crystal	symmetry	case	functional	remark	result
OH-terminated amorphous InGaZnO4 (6.9 OH nm⁻²)	-	band of the umbrella of SiH3 bonded to O (mixed with the antisymmetric deformation of SiH3 bonded to O; one mode per cell) at the reacting site before the step O-SiH3* + H2O → O-SiH2(OH)* + H2 (earlier: SiH3(NiPr2) binds at O-H and loses NiPr2 as HNiPr2), lateral cell size 1.2 nm²	r2SCAN+rVV10	one small patch, and a learned potential made the glass	share of the assigned vibration in the band 55 %
(101)-oriented alpha-cristobalite SiO2 with 4.9 Q3 Si-OH surface sites per nm²	-	band of the O-H stretch of weakly hydrogen-bonded OH bonded to Si (the higher in wavenumber of 2 such; one mode per cell) at the reacting site after the step O-H* + MoCl5 → O-MoCl4* + HCl, lateral cell size 1.6 nm²	PBEsol	the product may have lower forms	average interatomic distance in the bonds that stretch 0.978 Å
H3O⁺-assisted hydrolysis of Ge(OH)3–OGe(OH)3 (a cluster mimicking GeO2) at the Ge–O bond in water	-	without additional explicit water molecules, etchant 1 mol L⁻¹, associative route	PBE0-D3(BJ)/SMD//B3LYP-D4	this method missed its lab check; with so few waters the barrier may be far off	activation free energy at 25 °C (largest rise from the reactants or any earlier minimum) 66.3 kJ mol⁻¹; log10 of the per-bond transition state theory rate in s⁻¹ at 25 °C in 1 M etchant 1.2
bulk crystalline Ga2O3	C2/m	etch reaction 1/2 Ga2O3(s) + 3 HCl(g) + 2 NMe3(g) → GaCl3(NMe3)2(g) + 1.5 H2O(g)	rev-vdW-DF2//r2SCAN+rVV10	only r2SCAN+rVV10 has a lab check's verdict	overall reaction energy per removed atom -2.36 eV
the gas-phase ligand exchange GeH2Cl2 + AlH3 → GeH3Cl + AlH2Cl	-	-	CCSD(T)//ωB97X-D3(BJ)	not checked against measurements	enthalpy of reaction at 298 K -96.5 kJ mol⁻¹
decomposition of surface-bound CH3CH2OH to surface-bound CH3CH2O and H on Ru(0001) with 4.9 coadsorbed C2H5 per nm²	-	simulation cell of 1.02 nm² in the surface plane	RPBE//rev-vdW-DF2	not checked against measurements; the layer has a lower arrangement that the search missed; the search may have missed a lower arrangement of the layer	ΔrE for separately adsorbed species -0.20 eV
gas-phase ligand exchange Rh(acac)(cod) + Al(CH3)2Cl → Rh(cod)Cl + Al(acac)(CH3)2	-	acac: acetylacetonate, cod: 1,5-cyclooctadiene	PBE0-D3(BJ)//ωB97X-D3(BJ)	not checked against measurements	enthalpy change at 298 K from the separated reactants to the singlet activated complex of step 2 of 2 -76.2 kJ mol⁻¹
o-HfO2	Pca2_1	complex formed by substitutional Al on the Hf site and substitutional Ti on the Hf site, lowest-energy configuration for each charge state	r²SCAN	not checked against measurements	charge-state -1 relaxation volume, Fermi level pinned to the valence band edge -4.6 Å3; relaxation volume ΔV_rel of the -1 charge state, Fermi energy at the conduction band edge -6.4 Å3; formation energy shift per percent of tensile biaxial (001) strain, q = -1, at EF = EV 91 meV/%; ∂E_form/∂ε for [100] uniaxial loading with free lateral relaxation, tensile strain positive, charge -1, Fermi energy at the VBM -25 meV/%
bare Mo(110) surface	-	band of the up-and-down vibration of H bonded to three Mo (mixed with the in-plane vibration of H bonded to three Mo; one mode per cell) at the reacting site before the step Me* + H* → CH4 (earlier: CH4 dissociates at a bond to H), lateral cell size 1.1 nm²	rev-vdW-DF2	such values missed their lab check in r2SCAN+rVV10	harmonic vibrational frequency 1126 cm^-1
cubic C	Fd-3m	complex formed by a substitutional Ge dopant and a C vacancy, charge -1, spin 1/2, about C2h symmetry, nucleus: C with 4 C at 1.53 to 1.56 Å, 1.53 Å from the atom with the most spin, mean of 4 alike	r2SCAN on HSE06 geometries	-	net unpaired spin inside the atomic Voronoi polyhedron -0.002 electrons
reaction TiCpCl3* → TiCl3* + (Cp)* on Al-terminated γ-TiAl(110) precovered with 6.6 H per nm²	-	simulation cell of 1.37 nm² in the surface plane	optB88-vdW//rev-vdW-DF2	the same calculation in rev-vdW-DF2 missed its lab check on clean surfaces' barriers; the layer rearranges into a lower form than its reference; counts from the reactant's rearranged layer; the top may be too high, as its layer is in a higher form than the reactant's; DFT didn't follow the whole path	activation energy (Ea) relative to the adsorbed reactant state 1.07 eV
amorphous Ga-Zn-O with Ga:Zn = 1:1	-	Zn atom (bonded to 5 O at 1.98 to 2.23 Å), no defects, quench #3	r2SCAN with semicore states	such values missed their lab check; a learned potential made the glass; the sign means little, as η is near 1	⁶⁷Zn quadrupole coupling constant (C_Q) -10.1 MHz